Q: What does HSE06//r2SCAN+rVV10 give for F-containing amorphous HfO2 (restructured, HF uptake of 5.0 molecules nm⁻²) (1.20 nm² cell) (remark: a rebuilt layer, which a real surface needn't reach; one patch of a glass that a learned potential made)?
A: The shift of the vacuum level from the unmodified surface (against the potential deep in the slab) is -0.06 eV.

Q: What does r2SCAN+rVV10//rev-vdW-DF2 give for cyclopentadiene (C5H6) on the mixed Al/Co termination of CoAl(110) (remark: the same calculation in rev-vdW-DF2 missed its lab check on binding energies; the slab's lower magnetic state isn't used)?
A: The harmonic free energy of adsorption at 10 Pa (200 °C) is -1.00 eV, the harmonic free energy of adsorption at 10 Pa (300 °C) is -0.71 eV and the harmonic free energy of adsorption at 10 Pa (400 °C) is -0.43 eV.

Task: estimate the LAK ΔSCF on r2SCAN geometries result for an In atom (with a share of the trapped electrons; neighbours O at 2.11, 2.15, 2.18, 2.35 and 2.38 Å; nearest metal Zn at 2.71 Å; 1.97 Å from the defect) at an O vacancy (charge 0; the missing O was bonded to 3 In and 1 Zn; nearest metals Zn at 1.6 Å, In at 2.0 Å, In at 2.3 Å, In at 2.5 Å and Zn at 3.0 Å) in am-InGaZnO4 (remark: not checked against measurements; a learned potential made the glass).
Answer: core-level In 3d binding-energy shift (relative to its element's mean in the defect-free film) -0.48 eV

Task: estimate the PBEsol ΔSCF on HSE06 geometries result for a Si atom (bonded to 3 C at 1.88 to 1.89 Å and 1 Si at 2.15 Å; bonded to the added Si; 5.7 Å into the 4H-SiC from the interface at the Si face (0001) of 4H-SiC) at Si on C's site (charge 0; 6.4 Å into the 4H-SiC from the interface at the Si face (0001) of 4H-SiC) in a stack of SiO2 on the basal planes of 4H-SiC (remark: atoms' shifts narrowly missed their lab check; one small model of the interface; the frozen core made Si's shifts 12% too large in test molecules).
Answer: core-level Si 2p binding-energy shift (relative to the mean line inside the 4H-SiC without the defect) -0.63 eV, initial-state part of the Si 2p shift (relative to the mean line inside the 4H-SiC without the defect) -0.48 eV and final-state (screening) part of the Si 2p shift (relative to the mean line inside the 4H-SiC without the defect) -0.15 eV